r2SCAN+rVV10 gives C14H14N2O2S (space group P-1) a formation energy of -0.10 eV per atom. r2SCAN predicts that LaAg2Zn9 (space group R-3m) has a formation energy of -0.17 eV per atom. r2SCAN predicts that Ga3Mg6Pd (space group P2_1/m) has a formation energy of -0.24 eV per atom. r2SCAN gives AgLaPb (space group P6_3mc) a formation energy of -0.62 eV per atom.